| compound | space group | case | theory | remark | surface energy σ [J/m^2] | measured |
|---|---|---|---|---|---|---|
| cubic MgScAu2 | Fm-3m, cubic | (110) slab, film thickness 9.3 Å | HSE06 | doubtful: it includes the strain energy of another functional's geometry | 1.12 | - |
| AgPbSeF | P4/nmm | (101) surface, 11.2 Å film | r2SCAN | - | 0.49 | - |
| tetragonal MnPdP | P4/nmm, tetragonal | (100) slab, film thickness 3.6 Å | PET-OMat-S (machine-learned potential) | - | 1.34 | - |
| tetragonal Ti5In4 | I4/mmm, tetragonal | (110) slab, film thickness 7.1 Å | PBEsol | - | 1.84 | - |
| ScZnIn2 | Cmcm | (001) surface, 5.0 Å film | r2SCAN+rVV10 | - | 0.92 | - |
| cubic CaAuAgIn | F-43m, cubic | (110) slab, film thickness 4.9 Å | r2SCAN | - | 0.66 | - |
| hexagonal NpCl3 (neptunium(III) chloride) | P6_3/m, hexagonal | (0001) slab, film thickness 6.3 Å | PBEsol | - | 0.43 | - |
| trigonal GaAlNP | P3m1, trigonal | (11-20) slab, film thickness 3.5 Å | PET-OMat-S (machine-learned potential) | doubtful | 0.29 | - |
| tetragonal Nb5In | P4/mmm, tetragonal | (110) slab, film thickness 4.8 Å | r2SCAN | - | 1.95 | - |
| rhombohedral Mg4Ag3Ge | R-3m, rhombohedral | (11-20) slab, film thickness 4.7 Å | SevenNet-l3i5 (machine-learned potential) | - | 0.60 | - |
| ThPtAl | P-62m | (10-10) surface, 12.5 Å film | r2SCAN+SOC | doubtful: it includes the strain energy of another functional's geometry | 1.62 | - |
| tetragonal MoPtNi2 | I-4m2, tetragonal | (100) slab, film thickness 5.4 Å | r2SCAN | - | 2.78 | - |
| orthorhombic beryllium silicon nitride | - | (100) slab, film thickness 10.0 Å | PBEsol | - | 2.57 | - |
| cubic Ag3ZnIn8 | Pm-3m, cubic | (111) slab, film thickness 7.5 Å | PET-OMat-S (machine-learned potential) | - | 0.43 | - |
| Ni | Fm-3m | (110) surface, 7.3 Å film | MACE-MPA-0 (machine-learned potential) | - | 3.20 | Ni (Fm-3m): mean surface energy 2.28 J/m² (solid-vapor surface) |
| hexagonal UIrAl | P-62m, hexagonal | (10-10) slab, film thickness 17.7 Å | PBEsol | - | 2.00 | - |
| tetragonal CaSc4Zn5 | P4/mmm, tetragonal | (101) slab, film thickness 9.9 Å | r2SCAN+rVV10 | doubtful: it includes the strain energy of another functional's geometry | 1.64 | - |
| cubic ordered Mg0.5Zn0.5Ag | Fm-3m, cubic | (110) slab, film thickness 9.0 Å | HSE06 | doubtful: it includes the strain energy of another functional's geometry | 0.89 | - |
| Cu3Si2 | R-3m | (10-11) surface, 9.3 Å film | vdW-DF-C09 | doubtful: it includes the strain energy of another functional's geometry | 1.70 | - |
| CaBe2Ge2-type CeNi2As2 | - | (100) slab, film thickness 6.3 Å | r2SCAN | - | 1.09 | - |
| AuCrTe2 | R-3m | (11-20) surface, 9.9 Å film | LDA | doubtful: it includes the strain energy of another functional's geometry | 0.55 | - |
| TiIn | Pmma | (001) surface, 10.2 Å film | PBEsol | - | 1.27 | - |
| trigonal Zr4Sb2AsP | P-3m1, trigonal | (11-20) slab, film thickness 5.7 Å | PET-MAD-S 1.6 (machine-learned potential) | - | 1.58 | - |
| orthorhombic AgCu2Al | Pmmn, orthorhombic | (100) slab, film thickness 8.6 Å | PBEsol | - | 1.38 | - |
| rhombohedral InSbTe2 | R-3m, rhombohedral | (10-10) slab, film thickness 7.7 Å | HISS | doubtful: it includes the strain energy of another functional's geometry | 0.18 | - |
| orthorhombic Ti3Ni | Cmcm, orthorhombic | (001) slab, film thickness 8.2 Å | HSE12s | doubtful: it includes the strain energy of another functional's geometry | 2.25 | - |
| hexagonal TiNi2 | P6_3/mmc, hexagonal | (10-10) slab, film thickness 8.1 Å | MEAM (force field) | - | 2.73 | - |
| triclinic ScSeS | P-1, triclinic | (100) slab, film thickness 3.7 Å | HSE12 | doubtful: it includes the strain energy of another functional's geometry | 0.55 | - |
| tetragonal HfPd2Ag | P4/mmm, tetragonal | (110) slab, film thickness 9.6 Å | LDA | doubtful: it includes the strain energy of another functional's geometry | 1.79 | - |
| tetragonal ZnTa2O6 (zinc tantalate) | P4_2/mnm, tetragonal | (100) slab, film thickness 4.7 Å | MACE-MPA-0 (machine-learned potential) | - | 0.79 | - |
| rhombohedral TiCuAl2 | R-3m, rhombohedral | (11-20) slab, film thickness 5.6 Å | HISS | doubtful: it includes the strain energy of another functional's geometry | 1.28 | - |
| Heusler TiCo2Sn | Fm-3m, cubic | (110) slab, film thickness 8.5 Å | PBEsol | - | 1.82 | - |